First-principles data

r²SCAN+rVV10 predicts that the reaction O-AlEt2* + H2 → O-AlHEt* + C2H6 (co-reactant's ligand exchange; following O-H* + AlEt3 → O-AlEt2* + C2H6; the grafted Al is bonded to one O and one OH of the surface) on (101)-oriented alpha-cristobalite SiO₂ with a silanol number of 4.9 OH/nm2 (all single silanols) (in-plane supercell area of 1.63 nm²) has a length of the new Al-H bond in the product of 1.59 Å.